Within r2SCAN, monoclinic YScGe₄ (space group P2/c) is found to have a mean distance from Y to its 12 nearest neighbours of 3.169 Å and a mean distance from Sc to its 12 nearest neighbours of 3.167 Å.